Simulation summary

DFT (PBE) predicts that InGaAlP3 (indium gallium aluminum phosphide) (P3m1) (under +2.4% shear between [1-100] and [0001]) has an average nearest-neighbor distance ⟨d_NN⟩ of 2.405 Å, a shortest P–X distance (X in the first shell) of 2.374 Å and a d_max from P to its first coordination shell of 2.578 Å.
DFT (PBEsol) gives GeSc2Se2Te2 (I-4m2) (+3% uniaxial strain along [100], other dimensions held) an average nearest-neighbor distance ⟨d_NN⟩ of 2.769 Å, a shortest Ge–X distance (X in the first shell) of 2.804 Å and a d_max from Ge to its first coordination shell of 2.920 Å.
DFT (PBEsol) gives a 2D sheet of WPCl (both in-plane lattice constants changed by +4%) an average nearest-neighbor distance ⟨d_NN⟩ of 2.468 Å, a geometric thickness (center to center of the outermost atoms) of 3.237 Å, a shortest Cl–X distance (X in the first shell) of 2.485 Å and a d_max from Cl to its first coordination shell of 2.485 Å.
DFT (PBE) gives ZrTaSiGe (Pmn21) (on the lattice of TiTaSiGe) an average nearest-neighbor distance ⟨d_NN⟩ of 2.593 Å and an average distance from the Zr site to its 11 nearest neighbors of 2.865 Å.
PBE+D3(BJ) gives GeSiC2 (P-6m2) (uniaxial [0001] strain of +1%, laterally clamped) an average nearest-neighbor distance ⟨d_NN⟩ of 1.825 Å, a shortest Si–X distance (X in the first shell) of 1.825 Å and a d_max from Si to its first coordination shell of 1.825 Å.
DFT (PBEsol) predicts that hcp Hf (P63/mmc) ((10-10) in-plane biaxial strain of +1.5%, no out-of-plane cell relaxation) has an average nearest-neighbor distance ⟨d_NN⟩ of 3.127 Å, a shortest Hf–X distance (X in the first shell) of 3.127 Å and a d_max from Hf to its first coordination shell of 3.204 Å.
DFT (PBE) gives In4GaBi5 intermetallic (R3m) (lattice parameters set to In4GaSb5 values) an average nearest-neighbor distance ⟨d_NN⟩ of 2.822 Å and an average distance from the Bi site to its 4 nearest neighbors of 2.840 Å.
DFT (PBE) predicts that Y2ScInN4 (R3m) (+1% biaxial strain in the (11-20) plane, other dimensions held) has an average nearest-neighbor distance ⟨d_NN⟩ of 2.371 Å, a shortest Sc–X distance (X in the first shell) of 2.301 Å and a d_max from Sc to its first coordination shell of 2.393 Å.
DFT (PBEsol) predicts that SnGeSi14 (P-42m) (uniaxial [100] strain of -4.5%, laterally clamped) has an average nearest-neighbor distance ⟨d_NN⟩ of 2.339 Å, a shortest Ge–X distance (X in the first shell) of 2.350 Å and a d_max from Ge to its first coordination shell of 2.350 Å.
DFT (PBE) predicts that cubic NbC ((001) in-plane biaxial strain of +2.25%, no out-of-plane cell relaxation) has an average nearest-neighbor distance ⟨d_NN⟩ of 2.238 Å, a shortest Nb–X distance (X in the first shell) of 2.238 Å and a d_max from Nb to its first coordination shell of 2.288 Å.
DFT (PBE) predicts that Zr2TiN3 (C2/m) (-2.4% uniaxial strain along [010], other dimensions held) has an average nearest-neighbor distance ⟨d_NN⟩ of 2.196 Å, a shortest N–X distance (X in the first shell) of 2.143 Å and a d_max from N to its first coordination shell of 2.302 Å.
DFT (PBE) predicts that Pt2Hg2O7 (platinum mercury oxide) (Fd-3m) (uniaxial [001] strain of +2%, laterally clamped) has an average nearest-neighbor distance ⟨d_NN⟩ of 2.070 Å, a shortest Pt–X distance (X in the first shell) of 1.995 Å and a d_max from Pt to its first coordination shell of 2.009 Å.